Simulation summary

At the r2SCAN level, CrFe3Ir4 (I4/mmm) shows a d ln M/d ln V of 1.19 and a bulk modulus B of 238 GPa.

According to r2SCAN, Ta5SnB2 (I4/mcm) has an electronic DOS at the Fermi energy of 0.33 per eV per atom.

According to r2SCAN + spin-orbit coupling, hexagonal K3Mo2O6F3 (P6_3/mmc, no. 194) has a r²SCAN bandgap including SOC of 4.23 eV.

According to r2SCAN, Ti2Pd3Cu2 (C2/m) has a λ_dip (reflectance) of 460 nm and a reflectance R(λ_dip) of 52 %.

According to r2SCAN, orthorhombic HfTi2Al (Cmcm, no. 63) has a calculated fundamental gap including spin–orbit effects of 0.00 eV.

At the r2SCAN level, monoclinic LaCrO4F (C2/m, no. 12) shows an electron effective mass along a direction 4° from [10−1] of 2.1 m0, an effective mass of electrons along the crystallographic b axis of 2.5 m0 and an electron effective mass along a direction 16° from [101] of 2.5 m0.

According to r2SCAN, orthorhombic Zr3ZnAl (Cmcm, no. 63) has a shear modulus of 36.2 GPa, an elastic modulus (E) of 97.6 GPa, a Poisson's ratio of 0.35, a ρ of 6.07 g/cm^3, a bulk modulus B of 108 GPa and a universal anisotropy index A^U of 5.5.

According to r2SCAN + spin-orbit coupling, tetragonal VInSn4 (P4/mcc, no. 124) has a V orbital moment for magnetization along the c axis of -0.040 μ_B and a m_orb(V) for M ∥ a of -0.042 μ_B.

According to r2SCAN+U, monoclinic Ag3NiPd3O8 (C2/m, no. 12) has a ρλ along the worst axis of 78.9 ×10⁻¹⁶ Ω m² and a transport spin polarisation of -11 %.

According to r2SCAN, orthorhombic Ni2RhZn (Cmmm, no. 65) has a magnetic moment on the nickel atom of 0.39 μ_B and a magnetic moment on the rhodium atom of 0.27 μ_B.

According to r2SCAN, cubic Mg3Zn2Al (Fd-3m, no. 227) has an electronic DOS at the Fermi energy of 0.28 per eV per atom.

According to r2SCAN+rVV10, C4H14Cl2N2 (P21/c) has a ΔE_hull of 64 meV atom⁻¹, an energy of cohesion of 3.85 eV/atom and a ρ of 1.36 g/cm^3.

At the r2SCAN level, monoclinic Sc5CSe5 (C2/m, no. 12) shows a mean atoms-in-molecules (AIM) charge on Sc of 1.74 e, a mean atoms-in-molecules (AIM) charge on C of -2.21 e and a mean atoms-in-molecules (AIM) charge on Se of -1.30 e.

According to r2SCAN, trigonal HfTa3Cr8 (P3m1, no. 156) has a CIELAB lightness L* of 83, a colour parameter a* of -1, a b* of -2 and a C* (CIELAB color) of 2.

At the r2SCAN+U level, tetragonal CuMnFeO4 (P4_122, no. 91) shows a total magnetic moment per atom of 0.3 Bohr magnetons per atom.

According to r2SCAN, orthorhombic manganese mononitride (Pmmn, no. 59) has an electronic DOS at the Fermi energy of 0.35 per eV per atom.

According to r2SCAN, trigonal MgZrAu2Zn2 (P-3m1, no. 164) has an average imaginary part of the interband relative permittivity (800–2500 nm) of 24.

According to r2SCAN+U, triclinic Rb2TlNp2O7 (P-1, no. 2) has a Np 6d electron count per atom (filled states) of 1.7, a normalized first moment of the occupied Np 6d projected density of states about the VBM of -3.93 eV, a Np 5f electron count per atom (filled states) of 3.6, a normalized first moment of the occupied Np 5f projected density of states about the VBM of -1.88 eV, an O 2p electron count per atom (filled states) of 4.6 and a normalized first moment of the occupied O 2p projected density of states about the VBM of -2.73 eV.

According to GW (G0W0 from HSE06), orthorhombic BaZn2Sb2 (Pnma, no. 62) has a calculated smallest valence-to-conduction band separation at the same k-point of 0.41 eV, a quasi-particle pole strength at the valence band top of 0.78 and a Z(CBM) of 0.79.

At the r2SCAN level, hexagonal EuGaGe (P6_3/mmc, no. 194) shows a CIELAB lightness L* of 74, a colour parameter a* of -2, a b* of 3 and a C* (CIELAB color) of 3.

According to r2SCAN+U, CoV5(PO4)6 (P1) has a bulk modulus K of 139 GPa.

According to r2SCAN, tetragonal CaNd2S2F4 (I4/mmm, no. 139) (remark: 4f levels left out) has a calculated energy gap of 2.0 eV.

At the r2SCAN level, PbZrF6 (Fm-3m) shows a nearest-neighbour Zr–F distance of 2.02 Å and a nearest-neighbour Pb–F distance of 2.46 Å.

At the r2SCAN level, orthorhombic Fr2ZnGe (Cmcm, no. 63) shows a nearest-neighbour Zn–Ge distance of 2.40 Å and a nearest-neighbour Fr–Zn distance of 3.81 Å.

At the r2SCAN level, orthorhombic La2Ni2ZnGa3 (Cmmm, no. 65) shows a La 5d electron count per atom (filled states) of 2.2, a band center ε_5d − EF of occupied La states of -2.19 eV, a La 4f electron count per atom (filled states) of 0.2, a band center ε_4f − EF of occupied La states of -1.44 eV, a Ni 3d electron count per atom (filled states) of 8.9 and a band center ε_3d − EF of occupied Ni states of -1.88 eV.

According to r2SCAN+rVV10, orthorhombic potassium tetrachlorogallate (Pnma, no. 62) has a mean atoms-in-molecules (AIM) charge on K of 0.89 e, a mean atoms-in-molecules (AIM) charge on Ga of 1.66 e and a mean atoms-in-molecules (AIM) charge on Cl of -0.64 e.

At the r2SCAN+rVV10 level, monoclinic K3Tl2S4 (C2/c, no. 15) shows an electronic DOS at the Fermi energy of 0.48 per eV per atom.

According to r2SCAN, trigonal Ba2PdSn6 (P-3m1, no. 164) has a density of states at the Fermi level with spin-orbit coupling of 0.37 per eV per atom.

At the r2SCAN level, ζ-V4C3 shows a volume of 10 A^3/atom.

At the r2SCAN+U level, monoclinic NiMnV2O7 (C2, no. 5) shows a VB1–VB2 splitting in the spin channel of the VBM of 0.56 eV.

At the r2SCAN+U level, WP4O12 (C2/m) shows a ρ of 2.91 g/cm^3.

According to r2SCAN+U, triclinic NiVO3 (P-1, no. 2) has a calculated energy gap of 1.2 eV.